Relaxed structures from a DFT study of these cases:
- a 2-atom Co cluster on α-cristobalite SiO2(101) with 2.4 OSiMe3 and 2.4 OH per nm²
- a single Co adatom on α-cristobalite SiO2(101) with 2.4 OSiMe3 and 2.4 OH per nm²
- a 3-atom Co cluster on α-cristobalite SiO2(101) with 2.4 OSiMe3 and 2.4 OH per nm²
- a 4-atom Co cluster on α-cristobalite SiO2(101) with 2.4 OSiMe3 and 2.4 OH per nm²
- a 5-atom Co cluster on α-cristobalite SiO2(101) with 2.4 OSiMe3 and 2.4 OH per nm²
- a 6-atom Co cluster on α-cristobalite SiO2(101) with 2.4 OSiMe3 and 2.4 OH per nm²

They can include metastable forms and reference structures, such as a clean host or a free molecule. Learned potentials proposed many of the starting structures, and made any amorphous part.

A slab (C12Co2H48O64Si36, net moment 4 μB), relaxed in r2SCAN+rVV10 with the first 40 atoms held:
162
Lattice="12.8567 0 0 -2.0524 12.6918 0 0 0 30.6" pbc="T T F"
H 7.08 2.814 2
H 3.353 5.987 2
H -0.375 9.16 2
H 8.755 12.333 2
H 1.73 0.184 2.474
H 10.859 3.357 2.474
H 7.132 6.53 2.474
H 3.405 9.703 2.474
O 5.86 1.102 3.332
O 2.133 4.275 3.332
O 11.262 7.448 3.332
O 7.535 10.621 3.332
Si 6.589 2.542 3.355
Si 2.862 5.715 3.355
Si -0.866 8.888 3.355
Si 8.264 12.061 3.355
Si 2.254 0.294 3.843
O 9.266 0.518 3.774
Si 11.383 3.467 3.843
O 5.539 3.691 3.774
Si 7.656 6.64 3.843
O 1.812 6.864 3.774
Si 3.929 9.813 3.843
O 10.942 10.037 3.774
O 0 2.816 3.898
O 9.129 5.989 3.898
O 5.402 9.162 3.898
O 1.675 12.335 3.898
Si 5.232 0.017 4.345
O 2.383 1.84 4.29
Si 1.505 3.19 4.345
O 11.512 5.013 4.29
Si 10.634 6.363 4.345
O 7.785 8.186 4.29
Si 6.907 9.536 4.345
O 4.058 11.358 4.29
O 7.806 2.577 4.414
O 4.078 5.75 4.414
O 0.351 8.923 4.414
O 9.48 12.096 4.414
Si 9.106 1.718 4.844
Si 5.376 4.893 4.849
Si 1.647 8.072 4.833
O 10.405 2.677 4.868
O 6.683 5.842 4.867
O 2.959 9.014 4.866
Si 10.777 11.234 4.853
O -0.774 12.188 4.865
O 5.28 0.629 5.841
O 10.692 7.015 5.82
O 6.98 10.148 5.84
O 1.488 3.799 5.854
O 8.915 1.11 6.324
O 5.171 4.313 6.343
O 1.393 7.5 6.312
O 10.568 10.626 6.334
O 9.474 5.165 7.184
O 5.787 8.285 7.228
O 1.989 11.471 7.217
Si 4.758 0.227 7.316
O 0.355 1.944 7.302
Si 10.186 6.622 7.293
Si 6.462 9.752 7.315
Si 1.026 3.411 7.363
O 3.564 6.946 7.672
Si 9.545 1.186 7.811
O 3.681 1.314 7.822
O 7.29 3.815 7.845
Si 5.777 4.388 7.838
Si 2.08 7.57 7.764
O 9.085 7.684 7.801
O -0.172 10.066 7.831
Si -1.658 10.701 7.824
O 5.36 10.832 7.783
O 11.029 0.576 7.869
O -0.048 4.473 7.953
Si 8.818 4.119 8.215
O 9.638 2.742 8.278
O 11.407 6.627 8.337
Si 5.026 7.294 8.26
O 2.194 9.086 8.332
Si 1.329 10.455 8.297
O -1.528 12.228 8.323
O 5.981 0.228 8.372
Si 12.536 0.92 8.371
O 2.305 3.465 8.351
O 5.851 5.909 8.39
O 7.66 9.786 8.396
O 8.578 0.345 8.783
Si 3.546 2.559 8.847
O 4.884 3.475 8.814
O 1.179 6.687 8.75
O 10.253 9.847 8.822
Si 5.23 12.07 8.816
Si -0.164 5.797 8.876
Si 8.939 8.908 8.857
O 8.997 4.722 9.748
O 4.947 7.938 9.743
O 1.397 11.095 9.789
O -0.217 1.521 9.853
H 4.588 8.824 9.851
H 1.009 11.966 9.926
H 8.69 5.61 9.972
O 3.318 1.985 10.329
O 8.718 8.273 10.313
O 5.084 11.472 10.304
H 11.867 1.867 10.381
H 0.154 8.63 10.363
O -0.351 5.525 10.453
H 11.354 8.345 10.882
H 5.784 1.434 11.008
H 7.525 1.791 11.024
Co 9.997 3.46 11.023
H 2.463 6.715 11.072
C -0.46 8.285 11.198
H 0.959 3.712 11.376
H 4.108 4.79 11.397
C 6.711 1.296 11.567
H 6.27 9.51 11.596
Si 0.057 6.569 11.705
H 7.524 12.398 11.714
Si 5.085 12.197 11.805
Si 3.12 2.563 11.883
H 5.341 3.651 11.93
Si 8.318 8.159 11.92
H 7.69 5.759 11.955
C 1.896 6.594 11.996
H 5.869 7.839 11.952
H -0.31 8.999 12.013
C 4.315 3.98 12.101
H 9.454 5.924 12.101
Co 10.495 1.712 12.217
H 0.72 2.168 12.166
C 1.354 3.058 12.153
C 6.55 8.651 12.204
C 8.494 6.362 12.391
H 2.894 11.225 12.353
H 6.622 1.812 12.526
H 2.246 5.693 12.499
H 9.536 10.245 12.457
C 6.816 12.15 12.523
H 2.134 7.445 12.641
H 2.895 0.28 12.789
C 3.879 11.221 12.824
C 9.449 9.255 12.913
H 4.209 10.182 12.897
H 10.454 8.846 13.005
H 7.118 11.202 12.963
H 4.531 0.877 13.081
C 3.482 1.164 13.055
H 1.242 3.56 13.117
H 4.257 4.399 13.11
H 11.937 4.885 13.223
C -0.795 5.971 13.249
H 8.941 0.233 13.301
H 6.403 8.911 13.256
H 11.076 6.412 13.395
H 8.412 6.244 13.475
H 3.775 11.613 13.838
H 9.049 9.388 13.921
H 3.187 1.453 14.068
H -0.191 6.226 14.125

A slab (C12Co2H48O64Si36, net moment 4 μB), relaxed in r2SCAN+rVV10 with the first 40 atoms held:
162
Lattice="12.8567 0 0 -2.0524 12.6918 0 0 0 30.6" pbc="T T F"
H 7.08 2.814 2
H 3.353 5.987 2
H -0.375 9.16 2
H 8.755 12.333 2
H 1.73 0.184 2.474
H 10.859 3.357 2.474
H 7.132 6.53 2.474
H 3.405 9.703 2.474
O 5.86 1.102 3.332
O 2.133 4.275 3.332
O 11.262 7.448 3.332
O 7.535 10.621 3.332
Si 6.589 2.542 3.355
Si 2.862 5.715 3.355
Si -0.866 8.888 3.355
Si 8.264 12.061 3.355
Si 2.254 0.294 3.843
O 9.266 0.518 3.774
Si 11.383 3.467 3.843
O 5.539 3.691 3.774
Si 7.656 6.64 3.843
O 1.812 6.864 3.774
Si 3.929 9.813 3.843
O 10.942 10.037 3.774
O 0 2.816 3.898
O 9.129 5.989 3.898
O 5.402 9.162 3.898
O 1.675 12.335 3.898
Si 5.232 0.017 4.345
O 2.383 1.84 4.29
Si 1.505 3.19 4.345
O 11.512 5.013 4.29
Si 10.634 6.363 4.345
O 7.785 8.186 4.29
Si 6.907 9.536 4.345
O 4.058 11.358 4.29
O 7.806 2.577 4.414
O 4.078 5.75 4.414
O 0.351 8.923 4.414
O 9.48 12.096 4.414
Si 9.106 1.718 4.842
Si 5.375 4.893 4.848
Si 1.647 8.072 4.832
O 10.405 2.677 4.866
O 6.683 5.841 4.865
O 2.958 9.014 4.864
Si 10.777 11.234 4.852
O -0.774 12.188 4.863
O 5.28 0.627 5.842
O 10.69 7.01 5.822
O 6.98 10.147 5.84
O 1.486 3.797 5.854
O 8.916 1.111 6.324
O 5.166 4.314 6.34
O 1.395 7.501 6.311
O 10.569 10.627 6.333
O 9.484 5.157 7.193
O 5.798 8.276 7.227
O 1.994 11.465 7.215
Si 4.763 0.221 7.316
O 0.36 1.94 7.304
Si 10.193 6.616 7.297
Si 6.467 9.745 7.314
Si 1.031 3.407 7.363
O 3.569 6.949 7.667
Si 9.545 1.181 7.81
O 3.686 1.304 7.827
O 7.29 3.812 7.828
Si 5.777 4.383 7.832
Si 2.085 7.568 7.761
O 9.092 7.674 7.811
O -0.17 10.065 7.827
Si -1.657 10.699 7.822
O 5.363 10.82 7.787
O 11.03 0.576 7.867
O -0.041 4.466 7.96
Si 8.814 4.112 8.213
O 9.632 2.734 8.287
O 2.312 3.459 8.347
O 11.417 6.621 8.337
Si 5.032 7.289 8.257
O 2.195 9.082 8.334
Si 1.331 10.452 8.294
O -1.53 12.224 8.326
O 5.987 0.219 8.369
Si 12.537 0.917 8.37
O 5.851 5.902 8.392
O 7.667 9.78 8.393
O 1.189 6.681 8.747
O 8.583 0.335 8.78
Si 3.551 2.554 8.846
O 4.891 3.466 8.81
O 10.258 9.842 8.82
Si 5.234 12.061 8.817
Si -0.154 5.794 8.877
Si 8.944 8.904 8.858
O 8.972 4.71 9.75
O 4.952 7.934 9.739
H 4.594 8.822 9.844
O 1.396 11.094 9.784
O -0.219 1.523 9.85
H 1.004 11.964 9.919
H 8.658 5.596 9.973
O 3.322 1.986 10.33
O 8.72 8.278 10.318
O 5.087 11.469 10.305
H 11.861 1.852 10.382
H 0.142 8.627 10.351
O -0.339 5.528 10.455
H 11.348 8.342 10.889
H 5.782 1.433 11
H 7.525 1.784 11.023
Co 9.951 3.447 11.029
H 2.468 6.733 11.077
C -0.463 8.287 11.194
H 0.962 3.717 11.374
H 4.11 4.791 11.388
C 6.706 1.293 11.563
H 6.267 9.504 11.605
Si 0.063 6.575 11.705
H 7.517 12.41 11.74
Si 5.078 12.194 11.806
Si 3.123 2.566 11.882
H 5.343 3.655 11.928
H 5.869 7.829 11.95
Si 8.317 8.156 11.922
H 7.694 5.755 11.951
C 1.901 6.606 12
H -0.306 9.006 12.003
C 1.357 3.061 12.149
C 4.316 3.985 12.097
H 9.458 5.923 12.091
Co 10.546 1.739 12.241
H 0.723 2.17 12.158
C 6.548 8.64 12.208
H 2.882 11.222 12.335
C 8.498 6.357 12.387
H 6.616 1.809 12.521
H 2.253 5.705 12.499
H 9.525 10.244 12.473
C 6.801 12.149 12.537
H 2.135 7.456 12.649
H 2.893 0.289 12.797
C 3.863 11.216 12.815
C 9.445 9.249 12.922
H 4.192 10.177 12.887
H 10.453 8.846 13.009
H 7.104 11.197 12.97
H 4.531 0.881 13.082
C 3.484 1.171 13.059
H 1.244 3.56 13.116
H 4.257 4.409 13.103
H 11.946 4.89 13.224
C -0.79 5.976 13.249
H 8.918 0.224 13.321
H 6.399 8.894 13.261
H 11.079 6.414 13.391
H 8.42 6.234 13.47
H 3.751 11.606 13.829
H 9.045 9.371 13.932
H 3.193 1.466 14.071
H -0.188 6.234 14.125

A slab (C12Co2H48O64Si36, net moment 4 μB), relaxed in r2SCAN+rVV10 with the first 40 atoms held:
162
Lattice="12.8567 0 0 -2.0524 12.6918 0 0 0 30.6" pbc="T T F"
H 7.08 2.814 2
H 3.353 5.987 2
H -0.375 9.16 2
H 8.755 12.333 2
H 1.73 0.184 2.474
H 10.859 3.357 2.474
H 7.132 6.53 2.474
H 3.405 9.703 2.474
O 5.86 1.102 3.332
O 2.133 4.275 3.332
O 11.262 7.448 3.332
O 7.535 10.621 3.332
Si 6.589 2.542 3.355
Si 2.862 5.715 3.355
Si -0.866 8.888 3.355
Si 8.264 12.061 3.355
Si 2.254 0.294 3.843
O 9.266 0.518 3.774
Si 11.383 3.467 3.843
O 5.539 3.691 3.774
Si 7.656 6.64 3.843
O 1.812 6.864 3.774
Si 3.929 9.813 3.843
O 10.942 10.037 3.774
O 0 2.816 3.898
O 9.129 5.989 3.898
O 5.402 9.162 3.898
O 1.675 12.335 3.898
Si 5.232 0.017 4.345
O 2.383 1.84 4.29
Si 1.505 3.19 4.345
O 11.512 5.013 4.29
Si 10.634 6.363 4.345
O 7.785 8.186 4.29
Si 6.907 9.536 4.345
O 4.058 11.358 4.29
O 7.806 2.577 4.414
O 4.078 5.75 4.414
O 0.351 8.923 4.414
O 9.48 12.096 4.414
Si 9.104 1.719 4.843
Si 5.374 4.894 4.841
Si 1.65 8.065 4.848
Si 10.78 11.239 4.839
O 10.408 2.675 4.866
O 6.682 5.844 4.867
O 2.955 9.018 4.865
O -0.773 12.192 4.865
O 5.257 0.645 5.838
O 1.566 3.819 5.831
O 10.646 6.978 5.848
O 6.915 10.154 5.845
O 8.916 1.115 6.324
O 5.16 4.297 6.324
O 1.458 7.47 6.334
O 10.594 10.621 6.314
O 0.58 1.851 7.232
Si 4.925 0.176 7.346
Si 1.168 3.351 7.324
O 9.645 5.054 7.303
O 5.962 8.212 7.318
O 2.281 11.365 7.288
Si 10.293 6.535 7.363
Si 6.574 9.707 7.361
O 11.166 0.595 7.625
O 7.385 3.745 7.638
O 0.001 10.102 7.622
O 3.687 6.927 7.663
Si -1.507 10.657 7.74
Si 9.659 1.144 7.759
Si 5.879 4.312 7.766
Si 2.171 7.473 7.786
O 0.059 4.351 7.916
O 3.807 1.141 8.01
O 9.203 7.528 8.033
O 5.48 10.684 8.041
O 6.258 0.268 8.247
Si 12.637 0.861 8.232
O 2.462 3.393 8.287
Si 8.853 4.019 8.252
O 11.61 6.58 8.285
Si 5.149 7.208 8.297
O 7.914 9.796 8.256
Si 1.456 10.381 8.278
O -1.444 12.166 8.316
O 9.677 2.648 8.357
O 5.963 5.809 8.381
O 2.232 8.971 8.406
O 10.516 9.717 8.744
O 8.847 0.182 8.757
O 5.041 3.368 8.763
O 1.336 6.509 8.767
Si 3.68 2.507 8.873
Si -0.043 5.659 8.864
Si 9.121 8.916 8.863
Si 5.399 12.069 8.881
O 12.435 1.503 9.696
O 8.701 4.619 9.774
O 5.078 7.772 9.812
O 1.366 11.009 9.772
H 8.102 5.371 9.872
H 1.046 11.913 9.85
H 4.649 8.616 9.973
H 0.289 1.613 10.331
O 3.405 2.124 10.413
O -0.307 5.224 10.38
O 8.859 8.625 10.432
O 5.132 11.775 10.434
H 7.728 2.008 10.501
H 2.688 5.181 10.545
H 8.487 11.745 10.546
H 5.968 2.062 10.629
H -1.295 8.392 10.679
H 0.314 7.758 10.909
H 10.951 2.783 10.971
H 10.124 11.227 10.978
H 4.361 5.002 11.091
C 6.881 1.823 11.169
C 9.094 11.3 11.339
C 3.316 4.829 11.366
C -0.684 7.801 11.366
H 0.539 3.145 11.534
H 6.073 9.911 11.456
Co 9.707 4.942 11.741
Si 11.75 5.938 11.681
Si 6.972 0.062 11.776
Si 3.024 3.037 11.768
Co 9.651 7.215 11.832
Si 8.519 9.601 11.844
C 10.571 3.242 11.883
H 8.478 6.065 11.857
H 6.982 2.527 11.998
H 6.494 8.274 11.983
H 2.499 12.267 12.032
H 1.096 1.551 12.143
H 9.585 2.776 12.114
C 6.703 9.336 12.134
C 1.257 2.635 12.179
H 3.104 5.458 12.234
H 9.094 11.984 12.188
H -0.594 8.351 12.301
H 9.312 0.434 12.459
C 3.405 12.08 12.612
H 11.239 3.017 12.717
H 3.511 10.996 12.711
C 8.424 0.015 12.934
H 5.121 2.605 13.064
H 0.914 5.832 13.117
C 9.539 8.753 13.106
C 4.048 2.526 13.23
H 1.029 2.937 13.203
H 6.427 9.583 13.16
C -0.151 5.63 13.262
H 10.477 9.271 13.318
H 6.614 11.721 13.325
H 3.82 1.506 13.54
H 3.272 12.495 13.612
H -0.272 4.625 13.658
H 8.183 0.66 13.786
H -0.523 6.332 14.013
H 9.017 8.53 14.037
H 3.791 3.186 14.063

A slab (C12Co2H48O64Si36, net moment 4 μB), relaxed in r2SCAN+rVV10 with the first 40 atoms held:
162
Lattice="12.8567 0 0 -2.0524 12.6918 0 0 0 30.6" pbc="T T F"
H 7.08 2.814 2
H 3.353 5.987 2
H -0.375 9.16 2
H 8.755 12.333 2
H 1.73 0.184 2.474
H 10.859 3.357 2.474
H 7.132 6.53 2.474
H 3.405 9.703 2.474
O 5.86 1.102 3.332
O 2.133 4.275 3.332
O 11.262 7.448 3.332
O 7.535 10.621 3.332
Si 6.589 2.542 3.355
Si 2.862 5.715 3.355
Si -0.866 8.888 3.355
Si 8.264 12.061 3.355
Si 2.254 0.294 3.843
O 9.266 0.518 3.774
Si 11.383 3.467 3.843
O 5.539 3.691 3.774
Si 7.656 6.64 3.843
O 1.812 6.864 3.774
Si 3.929 9.813 3.843
O 10.942 10.037 3.774
O 0 2.816 3.898
O 9.129 5.989 3.898
O 5.402 9.162 3.898
O 1.675 12.335 3.898
Si 5.232 0.017 4.345
O 2.383 1.84 4.29
Si 1.505 3.19 4.345
O 11.512 5.013 4.29
Si 10.634 6.363 4.345
O 7.785 8.186 4.29
Si 6.907 9.536 4.345
O 4.058 11.358 4.29
O 7.806 2.577 4.414
O 4.078 5.75 4.414
O 0.351 8.923 4.414
O 9.48 12.096 4.414
Si 9.105 1.72 4.841
Si 5.373 4.895 4.836
Si 1.65 8.064 4.848
Si 10.78 11.239 4.842
O 10.407 2.677 4.866
O 6.683 5.842 4.867
O 2.955 9.018 4.865
O -0.772 12.191 4.864
O 5.256 0.64 5.841
O 1.576 3.811 5.835
O 10.651 6.974 5.85
O 6.915 10.157 5.844
O 8.92 1.12 6.325
O 5.138 4.297 6.312
O 1.465 7.464 6.333
O 10.593 10.631 6.323
O 0.606 1.832 7.234
Si 1.209 3.325 7.332
O 9.687 5.033 7.312
O 5.992 8.193 7.305
O 2.303 11.347 7.291
Si 4.94 0.16 7.352
Si 10.32 6.522 7.367
Si 6.592 9.692 7.358
O 7.398 3.744 7.542
O 11.179 0.629 7.638
O 0.003 10.12 7.614
Si 5.89 4.296 7.733
O 3.706 6.929 7.651
Si 9.66 1.135 7.76
Si 2.187 7.466 7.78
Si -1.509 10.661 7.751
O 0.089 4.31 7.94
O 3.829 1.115 8.037
O 9.228 7.503 8.046
O 5.497 10.652 8.06
O 6.286 0.249 8.235
Si 8.837 4.01 8.216
O 7.942 9.78 8.236
Si 12.654 0.872 8.26
O 2.51 3.373 8.284
O 11.649 6.56 8.272
Si 5.172 7.192 8.283
Si 1.459 10.375 8.279
O 9.654 2.637 8.384
O 5.982 5.788 8.364
O 2.228 8.96 8.406
O -1.465 12.158 8.354
O 5.094 3.335 8.739
O 8.868 0.153 8.75
O 1.367 6.487 8.76
O 10.535 9.695 8.75
Si 3.722 2.489 8.89
Si -0.01 5.638 8.859
Si 9.136 8.899 8.866
Si 5.415 12.047 8.884
O 8.585 4.631 9.724
O -0.225 1.468 9.758
H 7.956 5.365 9.756
O 5.112 7.748 9.799
O 1.368 10.991 9.775
H 0.968 11.86 9.88
H 12.053 2.193 10.015
H 4.7 8.599 9.972
O 3.507 2.147 10.443
O -0.281 5.207 10.376
O 8.849 8.604 10.425
O 5.148 11.768 10.439
H 7.862 1.951 10.501
H 2.818 5.182 10.484
H 6.109 2.14 10.613
H -0.052 7.831 10.615
H 8.445 11.693 10.646
H 10.175 2.513 10.955
H 4.477 5.052 11.084
H 11.3 8.5 11.135
H 10.091 11.193 11.062
C 6.997 1.83 11.16
C 3.428 4.867 11.334
C -0.789 7.77 11.421
C 9.06 11.235 11.426
H 6.055 9.853 11.476
H 0.711 3.243 11.578
Co 9.645 4.902 11.556
Si 11.704 5.867 11.653
Si 6.958 0.067 11.769
Si 3.145 3.083 11.789
C 10.528 3.174 11.757
H 8.513 6.107 11.805
Co 9.738 7.173 11.776
H 11.589 2.997 11.927
Si 8.494 9.515 11.873
H 2.446 12.48 11.937
H 7.147 2.523 11.992
H 6.455 8.199 11.972
H 1.189 1.636 12.128
C 6.675 9.255 12.143
C 1.392 2.704 12.234
H 3.179 5.522 12.173
H -0.339 8.153 12.338
H 9.053 11.894 12.295
H 3.318 11.067 12.523
C 3.314 12.16 12.515
H 9.267 0.35 12.585
H 10.017 2.849 12.683
H 5.283 2.664 13.037
C 6.291 12.636 13.001
C 9.495 8.633 13.129
C 4.215 2.633 13.241
H 0.789 5.641 13.18
H 6.398 9.488 13.173
H 1.179 2.994 13.264
C -0.29 5.483 13.265
H 10.411 9.159 13.413
H 6.485 11.634 13.376
H 3.192 12.503 13.543
H 3.963 1.648 13.633
H -0.47 4.469 13.617
H 8.073 0.572 13.856
H 4.008 3.36 14.033
H -0.676 6.177 14.017
H 8.925 8.358 14.018

A slab (C12Co2H48O64Si36, net moment 4 μB), relaxed in PBEsol with the first 40 atoms held:
162
Lattice="12.8567 0 0 -2.0524 12.6918 0 0 0 30.6" pbc="T T F"
H 7.08 2.814 2
H 3.353 5.987 2
H -0.375 9.16 2
H 8.755 12.333 2
H 1.73 0.184 2.474
H 10.859 3.357 2.474
H 7.132 6.53 2.474
H 3.405 9.703 2.474
O 5.86 1.102 3.332
O 2.133 4.275 3.332
O 11.262 7.448 3.332
O 7.535 10.621 3.332
Si 6.589 2.542 3.355
Si 2.862 5.715 3.355
Si -0.866 8.888 3.355
Si 8.264 12.061 3.355
Si 2.254 0.294 3.843
O 9.266 0.518 3.774
Si 11.383 3.467 3.843
O 5.539 3.691 3.774
Si 7.656 6.64 3.843
O 1.812 6.864 3.774
Si 3.929 9.813 3.843
O 10.942 10.037 3.774
O 0 2.816 3.898
O 9.129 5.989 3.898
O 5.402 9.162 3.898
O 1.675 12.335 3.898
Si 5.232 0.017 4.345
O 2.383 1.84 4.29
Si 1.505 3.19 4.345
O 11.512 5.013 4.29
Si 10.634 6.363 4.345
O 7.785 8.186 4.29
Si 6.907 9.536 4.345
O 4.058 11.358 4.29
O 7.806 2.577 4.414
O 4.078 5.75 4.414
O 0.351 8.923 4.414
O 9.48 12.096 4.414
Si 9.107 1.721 4.85
Si 1.65 8.067 4.848
O 10.418 2.674 4.883
Si 5.379 4.891 4.861
O 6.688 5.846 4.882
O 2.962 9.016 4.882
Si 10.782 11.23 4.86
O -0.775 12.2 4.883
O 5.269 0.631 5.85
O 10.678 6.997 5.84
O 1.508 3.812 5.857
O 6.948 10.156 5.854
O 8.901 1.131 6.342
O 1.416 7.466 6.331
O 10.602 10.586 6.337
O 5.176 4.313 6.363
O 9.562 5.132 7.295
Si 10.208 6.618 7.343
O 5.781 8.304 7.284
O 2.018 11.511 7.318
Si 4.785 0.269 7.36
O 0.37 2.035 7.404
Si 1.088 3.492 7.389
Si 6.466 9.772 7.356
O 3.599 6.888 7.707
O 11.057 0.585 7.804
Si 9.563 1.217 7.816
O 7.346 3.784 7.804
Si 5.843 4.388 7.843
Si 2.139 7.588 7.776
Si -1.601 10.657 7.826
O 3.721 1.382 7.861
O 9.083 7.662 7.862
O -0.11 10.034 7.872
O 5.373 10.841 7.897
O 0.016 4.562 7.974
Si 12.556 0.887 8.309
Si 8.842 4.116 8.338
Si 5.059 7.272 8.308
O 2.322 9.115 8.275
O -1.484 12.226 8.251
O 6.05 0.313 8.375
O 9.695 2.736 8.366
O 2.362 3.546 8.381
O 5.944 5.915 8.402
O 11.462 6.722 8.366
O 7.698 9.811 8.41
Si 1.386 10.454 8.386
O 8.657 0.35 8.824
O 1.223 6.794 8.849
O 10.301 9.822 8.832
Si 3.599 2.62 8.899
O 4.952 3.521 8.877
Si -0.116 5.886 8.908
Si 8.958 8.912 8.897
Si 5.262 12.127 8.886
O 4.965 7.869 9.821
O 12.617 1.27 9.926
O 8.878 4.677 9.865
H 4.579 8.757 9.918
O 1.452 11.01 9.896
H 8.387 5.49 10.068
H 12.407 2.168 10.238
O 3.32 2.098 10.394
O 8.757 8.352 10.393
H 0.582 11.235 10.398
O 5.099 11.66 10.422
O -0.324 5.515 10.475
H 0.134 8.685 10.804
H 7.51 2.112 10.874
Co -1.31 12.443 11.03
H 5.807 1.639 11.11
H 11.236 8.335 11.115
H 6.402 9.918 11.395
H 9.757 0.368 11.503
H 0.853 3.607 11.486
H 2.31 6.839 11.548
C -0.592 8.236 11.509
C 6.814 1.592 11.553
H 3.968 4.901 11.572
H 6.975 6.045 11.596
Co -1.105 10.548 11.592
Si 5.314 12.529 11.849
Si -0.114 6.445 11.851
Si 8.141 8.206 11.938
Si 3.107 2.585 11.978
H 5.247 3.79 12.11
H 5.692 8.437 12.07
C 6.543 9.13 12.148
C 1.289 2.939 12.246
H 8.647 5.728 12.165
H 0.735 1.977 12.264
C 4.194 4.075 12.264
C 7.783 6.403 12.26
C 7.122 12.593 12.314
C 1.667 6.503 12.377
H 6.804 2.153 12.502
H -0.496 8.742 12.501
H 7.569 11.613 12.528
H 2.036 5.529 12.727
H 2.966 0.283 12.82
H 9.848 9.827 12.787
H 3.242 11.538 12.767
H 10.604 5.691 12.869
H 4.612 0.942 13.104
C 3.54 1.184 13.111
C 9.401 8.871 13.149
H 6.523 9.601 13.144
C 4.276 11.654 13.126
H 9.295 0.529 13.213
H 1.138 3.403 13.235
C 11.663 5.69 13.165
H 1.781 7.226 13.202
H 4.093 4.457 13.293
H 11.961 4.645 13.344
H 7.4 6.303 13.29
H 10.217 8.161 13.346
H 4.675 10.65 13.332
H 3.252 1.445 14.143
H 11.756 6.236 14.118
H 8.91 9.089 14.11
H 4.25 12.213 14.075

A slab (C12Co2H48O64Si36, net moment 4 μB), relaxed in rev-vdW-DF2 with the first 40 atoms held:
162
Lattice="12.8567 0 0 -2.0524 12.6918 0 0 0 30.6" pbc="T T F"
H 7.08 2.814 2
H 3.353 5.987 2
H -0.375 9.16 2
H 8.755 12.333 2
H 1.73 0.184 2.474
H 10.859 3.357 2.474
H 7.132 6.53 2.474
H 3.405 9.703 2.474
O 5.86 1.102 3.332
O 2.133 4.275 3.332
O 11.262 7.448 3.332
O 7.535 10.621 3.332
Si 6.589 2.542 3.355
Si 2.862 5.715 3.355
Si -0.866 8.888 3.355
Si 8.264 12.061 3.355
Si 2.254 0.294 3.843
O 9.266 0.518 3.774
Si 11.383 3.467 3.843
O 5.539 3.691 3.774
Si 7.656 6.64 3.843
O 1.812 6.864 3.774
Si 3.929 9.813 3.843
O 10.942 10.037 3.774
O 0 2.816 3.898
O 9.129 5.989 3.898
O 5.402 9.162 3.898
O 1.675 12.335 3.898
Si 5.232 0.017 4.345
O 2.383 1.84 4.29
Si 1.505 3.19 4.345
O 11.512 5.013 4.29
Si 10.634 6.363 4.345
O 7.785 8.186 4.29
Si 6.907 9.536 4.345
O 4.058 11.358 4.29
O 7.806 2.577 4.414
O 4.078 5.75 4.414
O 0.351 8.923 4.414
O 9.48 12.096 4.414
Si 9.106 1.72 4.851
O 10.421 2.672 4.894
Si 5.378 4.888 4.867
O 6.689 5.847 4.892
Si 1.649 8.064 4.857
O 2.964 9.016 4.892
Si 10.78 11.227 4.869
O -0.772 12.197 4.894
O 10.681 7.008 5.84
O 5.248 0.631 5.854
O 1.535 3.831 5.85
O 6.934 10.16 5.859
O 8.878 1.112 6.334
O 1.406 7.457 6.34
O 5.179 4.283 6.361
O 10.593 10.585 6.353
O 9.532 5.124 7.249
O 0.39 1.973 7.292
Si 10.195 6.609 7.337
O 5.781 8.285 7.288
O 2.041 11.456 7.318
Si 4.767 0.242 7.361
Si 1.077 3.451 7.36
Si 6.445 9.767 7.362
O 11.061 0.542 7.749
O 3.602 6.854 7.708
Si 9.569 1.19 7.797
O 7.351 3.728 7.823
Si 5.847 4.344 7.845
Si 2.126 7.53 7.793
Si -1.616 10.64 7.849
O 3.669 1.325 7.874
O -0.042 4.487 7.924
O 9.075 7.662 7.859
O -0.122 10.014 7.899
O 5.339 10.824 7.915
Si 12.558 0.875 8.253
O 9.733 2.717 8.335
Si 8.861 4.092 8.316
Si 5.066 7.236 8.309
O 2.291 9.053 8.336
O -1.487 12.207 8.307
O 6.043 0.327 8.364
O 2.321 3.502 8.398
O 5.958 5.878 8.394
O 11.45 6.674 8.368
O 7.682 9.819 8.416
Si 1.385 10.418 8.4
O 8.665 0.327 8.811
O 1.218 6.681 8.831
Si 3.571 2.578 8.906
O 4.931 3.473 8.856
Si -0.143 5.795 8.895
Si 8.933 8.904 8.911
O 10.278 9.822 8.864
Si 5.247 12.132 8.888
O 12.591 1.387 9.842
O 8.938 4.671 9.839
O 4.98 7.819 9.834
O 1.474 11.011 9.902
H 8.443 5.482 10.044
H 4.512 8.662 9.965
H 12.255 2.268 10.09
O 3.319 2.072 10.419
O -0.34 5.363 10.445
O 8.696 8.326 10.397
H 0.671 11.318 10.419
O 5.081 11.725 10.443
H 7.586 2.203 10.693
H -0.035 8.486 10.653
H 11.086 8.174 10.923
H 5.89 1.776 11.018
Co 0.754 0.071 11.124
H 3.769 5.069 11.234
H 6.75 6.074 11.329
H 6.314 9.873 11.259
H 9.807 0.577 11.364
C 6.909 1.739 11.427
C -0.772 8.073 11.36
H 0.811 3.549 11.521
H 5.185 4.12 11.732
H 2.144 6.822 11.742
Si -0.287 6.328 11.828
Si 5.391 12.676 11.806
Si 8.002 8.141 11.91
Si 3.158 2.74 11.954
C 4.134 4.338 11.972
H 8.288 5.625 12.139
C 7.47 6.358 12.113
C 6.496 9.22 12.122
C 9.284 0.035 12.167
Co -0.919 11.135 12.19
H 0.856 1.947 12.349
H 6.942 2.363 12.336
C 1.326 2.952 12.286
H 5.598 8.605 12.271
H -0.731 8.695 12.273
H 7.702 11.74 12.261
C 1.444 6.476 12.517
H 10.392 5.452 12.638
H 1.835 5.547 12.945
H 3.344 11.786 12.865
H 4.106 4.818 12.963
C 11.414 5.498 13.039
H 9.638 9.64 13.025
H 6.625 9.856 13.007
H 3.362 0.555 13.078
H 9.465 0.582 13.107
H 6.932 6.273 13.07
C 3.789 1.557 13.246
H 11.744 4.464 13.225
C 9.249 8.625 13.217
C 4.391 11.902 13.181
H 4.881 1.482 13.269
H 1.159 3.422 13.268
H 1.435 7.237 13.315
H 10.099 7.937 13.285
H 4.775 10.907 13.442
H 11.385 6.022 14.006
H 4.407 12.521 14.091
H 3.451 1.899 14.238
H 8.746 8.642 14.198
